Simulation summary

AlGa2In3Sb6 (space group C2) / HSEsol / calculated E_g (direct) 0.594 eV
TaO2F (space group P42/mmc), external pressure of 4.5 GPa / PBE+rVV10L / calculated E_g (direct) 2.538 eV [measured: TaO2F (Pm-3m) at ambient pressure: optical gap 4.1 eV (powder, diffuse reflectance)]
ordered LiCl0.8Br0.2 (space group Immm), -1.2% biaxial strain parallel to (010) / HSE06@PBE / calculated E_g (direct) 6.923 eV
Ge2BiSbTe5 (space group Cm) / HSE06 / calculated E_g (direct) 0.384 eV
A-type Y2O3 (space group P-3m1), +1% biaxial strain in the (11-20) plane / GGA-PBE / calculated E_g (direct) 4.397 eV [measured: unstrained Y2O3 (Ia-3): band gap 5.6 eV (approximate value)]
ordered SnS1.75Se0.25 (space group Pm) / HSEsol / calculated E_g (direct) 1.514 eV
Cd2MgS3 (space group Imm2) / SCAN / calculated E_g (direct) 2.196 eV
YScN2 (space group P4/mmm) / HSE06 / calculated E_g (direct) 0.956 eV